First-principles data

crystal	space group	system	functional	remark	result
LiNbO3-type lithium metatantalate	-	Si_Ta center, under the most favourable growth conditions for the dopant, Δμ_Si = -6.96 eV and Δμ_Ta = -8.36 eV relative to the elemental phases	r2SCAN with HSE06 band edges	not checked against measurements	E_f(q = +3, EF = E_VBM) -1.25 eV; E_f(q = +2, EF = E_VBM) 0.41 eV; E_f(q = +1, EF = E_VBM) 1.94 eV; E_f(q = 0, EF = E_VBM) 3.27 eV; E_f(q = -1, EF = E_VBM) 4.55 eV; midgap formation energy 1.84 eV
hexagonal moly disilicide	-	As_Si center, under the most favourable growth conditions for the dopant, Δμ_As = -0.02 eV and Δμ_Si = -0.28 eV relative to the elemental phases	r2SCAN with HSE06 band edges	an unsure finite-size correction; not checked against measurements	E_f(q = +1, EF = E_VBM) 1.10 eV; midgap formation energy 1.36 eV
β-trisilicon tetranitride	P6₃/m	Ce_Si center, under the most favourable growth conditions for the dopant, Δμ_Ce = -3.08 eV and Δμ_Si = -1.6 eV relative to the elemental phases	r2SCAN with HSE06 band edges	not converged with the cell's size; an unsure finite-size correction; not checked against measurements	E_f(q = -4, EF = E_VBM) 25.79 eV
cubic indium monoarsenide	F4̄3m	Mg_In center, under the most favourable growth conditions for the dopant, Δμ_Mg = -1.26 eV and Δμ_In = -0.66 eV relative to the elemental phases	r2SCAN+rVV10 with HSE06 band edges	not checked against measurements	E_f(q = -1, EF = E_VBM) 0.86 eV; midgap formation energy 0.65 eV
zinc-blende Ge₀.₅Si₀.₅	-	Bi_Si center, under the most favourable growth conditions for the dopant, Δμ_Bi = 0 eV and Δμ_Si = 0 eV relative to the elemental phases	r2SCAN with HSE06 band edges + a hydrogenic model with r2SCAN's band mass	not checked against measurements	E_f(q = 0, EF = E_VBM) 1.85 eV
ZB indium monophosphide	-	Tiᵢ center, optimal growth conditions for doping, Ti at -1.98 eV on a chemical-potential scale where the pure element is 0	r2SCAN+rVV10 with HSE06 band edges	a lower state may be missing; an unsure finite-size correction; not checked against measurements	E_f(q = +3, EF = E_VBM) 1.01 eV
B-Ta2O5	C2/c	La on Ta's site, in the growth that favours it most, with chemical potentials relative to the elements of -9.36 eV for La and -8.07 eV for Ta	r2SCAN with HSE06 band edges	not converged with the cell's size; not checked against measurements	E_f(q = -2, EF = E_VBM) 8.32 eV; midgap formation energy 3.58 eV
monoclinic zirconium(IV) oxide	P2₁/c	Ti_Zr center, under the most favourable growth conditions for the dopant, Δμ_Ti = -7.8 eV and Δμ_Zr = -9.04 eV relative to the elemental phases	r2SCAN with HSE06 band edges	not checked against measurements	E_f(q = 0, EF = E_VBM) 0.49 eV; E_f(q = -1, EF = E_VBM) 4.52 eV; E_f(q = -2, EF = E_VBM) 9.45 eV; midgap formation energy 0.49 eV
tetragonal lead(II) titanate	P4mm	Ru_Ti center, under the most favourable growth conditions for the dopant, Δμ_Ru = 0 eV and Δμ_Ti = -6.58 eV relative to the elemental phases	r2SCAN with HSE06 band edges	not converged with the cell's size; the defect may not keep this charge in a larger cell; not checked against measurements	E_f(q = +3, EF = E_VBM) -0.52 eV
ZnInGaO4	R3m	B on Zn's site, in the growth that favours it most, with chemical potentials relative to the elements of -2.19 eV for B and -0.21 eV for Zn	r2SCAN with HSE06 band edges + a hydrogenic model with r2SCAN's band mass	not checked against measurements	E_f(q = 0, EF = E_VBM) 1.74 eV
ZrSiO4	I41/amd	Ga on Zr's site, in the growth that favours it most, with chemical potentials relative to the elements of -3.57 eV for Ga and -9.29 eV for Zr	r2SCAN with HSE06 band edges	an unsure finite-size correction; not checked against measurements	E_f(q = -3, EF = E_VBM) 16.91 eV
2H-moly disulfide	P6₃/mmc	Naᵢ center, optimal growth conditions for doping, Na at -1.31 eV on a chemical-potential scale where the pure element is 0	r2SCAN+rVV10 with HSE06 band edges + a hydrogenic model with r2SCAN's band mass	a lower state may be missing; not checked against measurements	E_f(q = 0, EF = E_VBM) 1.43 eV
3C-carborundum	F4̄3m	Bi_Si center, under the most favourable growth conditions for the dopant, Δμ_Bi = 0 eV and Δμ_Si = -0.59 eV relative to the elemental phases	r2SCAN with HSE06 band edges + a hydrogenic model with r2SCAN's band mass	not converged with the cell's size; not checked against measurements	E_f(q = 0, EF = E_VBM) 5.51 eV
ordered Ga₀.₁₂₅Al₀.₈₇₅N	Cm	Sb_Ga center, ordered phase of the alloy, optimal growth conditions for incorporation, chemical potentials of -0.2 eV (Sb) and -0.27 eV (Ga) relative to their elemental references	r2SCAN with HSE06 band edges	an unsure finite-size correction; not checked against measurements	E_f(q = +2, EF = E_VBM) -0.97 eV; E_f(q = -4, EF = E_VBM) 26.64 eV; midgap formation energy 4.26 eV
2H-MoSe2	P63/mmc	Zn on Mo's site, in the growth that favours it most, with chemical potentials relative to the elements of -1.66 eV for Zn and -2.27 eV for Mo	r2SCAN+rVV10 with HSE06 band edges	a lower state may be missing; not checked against measurements	E_f(q = -3, EF = E_VBM) 6.63 eV
zinc-blende ZnSe	F-43m	As on Zn's site, in the growth that favours it most, with chemical potentials relative to the elements of 0 eV for As and -1.47 eV for Zn	r2SCAN with HSE06 band edges	not checked against measurements	E_f(q = +2, EF = E_VBM) 0.23 eV; E_f(q = +1, EF = E_VBM) 0.32 eV; E_f(q = 0, EF = E_VBM) 1.96 eV; E_f(q = -1, EF = E_VBM) 4.11 eV; E_f(q = -2, EF = E_VBM) 6.95 eV; midgap formation energy 1.53 eV
cubic BAs	F-43m	Cl on As's site, in the growth that favours it most, with chemical potentials relative to the elements of -1.41 eV for Cl and 0 eV for As	r2SCAN with HSE06 band edges	a lower state may be missing; not checked against measurements	E_f(q = 0, EF = E_VBM) 5.52 eV; midgap formation energy 5.52 eV
HfZrO4	P21	F on O's site, an ordered alloy, on the 2a site with 2 Zr + 1 Hf + 1 O neighbours at a mean 2.21 Å, in the growth that favours it most, with chemical potentials relative to the elements of -4.97 eV for F and -5.42 eV for O	r2SCAN with HSE06 band edges	not checked against measurements	E_f(q = +1, EF = E_VBM) -4.21 eV; E_f(q = -1, EF = E_VBM) 6.16 eV; midgap formation energy -1.36 eV
2H-tungsten(IV) selenide	-	Cd_W center, under the most favourable growth conditions for the dopant, Δμ_Cd = -1.45 eV and Δμ_W = -1.83 eV relative to the elemental phases	r2SCAN+rVV10 with HSE06 band edges	the defect may not keep this charge in a larger cell; not checked against measurements	E_f(q = +2, EF = E_VBM) 4.51 eV
C-type dysprosium sesquioxide	-	P_O center, atoms exchanged with reservoirs of the pure elements	hybrid DFT (HSE06)	an unsure finite-size correction; the guest's 4f shell is frozen; not checked against measurements	E_f(q = +5, EF = E_VBM) -5.86 eV
cubic boron nitride	-	Na_B center, under the most favourable growth conditions for the dopant, Δμ_Na = -0.07 eV and Δμ_B = -1.6 eV relative to the elemental phases	r2SCAN with HSE06 band edges + a polaron self-interaction correction	not converged with the cell's size; not checked against measurements	E_f(q = -1, EF = E_VBM) 11.27 eV
rutile TiO2	P42/mnm	Be on Ti's site, in the growth that favours it most, with chemical potentials relative to the elements of -4.85 eV for Be and -7.76 eV for Ti	r2SCAN with HSE06 band edges	not checked against measurements	E_f(q = +2, EF = E_VBM) 1.83 eV; E_f(q = +1, EF = E_VBM) 2.84 eV; E_f(q = 0, EF = E_VBM) 4.28 eV; E_f(q = -2, EF = E_VBM) 5.22 eV; midgap formation energy 1.84 eV
zinc-blende AlAs	F-43m	I on As's site, in the growth that favours it most, with chemical potentials relative to the elements of -1.06 eV for I and -1.25 eV for As	r2SCAN with HSE06 band edges	not converged with the cell's size; not checked against measurements	E_f(q = +2, EF = E_VBM) -0.33 eV; E_f(q = +1, EF = E_VBM) 1.31 eV; E_f(q = 0, EF = E_VBM) 3.13 eV; midgap formation energy 1.76 eV
wurtzite gallium mononitride	-	Zr_Ga center, under the most favourable growth conditions for the dopant, Δμ_Zr = -2.61 eV and Δμ_Ga = 0 eV relative to the elemental phases	r2SCAN with HSE06 band edges + a hydrogenic model with r2SCAN's band mass	not checked against measurements	E_f(q = 0, EF = E_VBM) 2.30 eV